Simulation summary

r2SCAN run on Ge13Si [R3m], -1.5% (10-10) biaxial strain finished: cell length c = 67.50 Å, crystal density = 5.223 g/cm^3, average nearest-neighbour interatomic distance = 2.419 Å, shortest Si–neighbor distance in the first coordination shell = 2.376 Å, maximum first-shell bond length around silicon = 2.429 Å, strain perpendicular to the (10-10) plane = 0.696 %